[Boltzmann equation in r2SCAN+U] melilite-type K₂CoV₂O₇, temperature: 100 (remark: without scattering by spins): mean lattice thermal conductivity at 100 K by the Boltzmann equation in r2SCAN+U = 2.54 W/(m K), lattice thermal conductivity in its worst direction at 100 K by the Boltzmann equation in r2SCAN+U = 1.60 W/(m K), ratio of the best direction's lattice thermal conductivity to the worst's at 100 K by the Boltzmann equation in r2SCAN+U = 1.88
[Boltzmann equation in r2SCAN+U] BaCu(AsO₄)F in P2₁2₁2₁, temperature: 100 (remark: without scattering by spins): mean lattice thermal conductivity at 100 K by the Boltzmann equation in r2SCAN+U = 3.86 W/(m K), lattice thermal conductivity in its worst direction at 100 K by the Boltzmann equation in r2SCAN+U = 3.00 W/(m K), ratio of the best direction's lattice thermal conductivity to the worst's at 100 K by the Boltzmann equation in r2SCAN+U = 1.49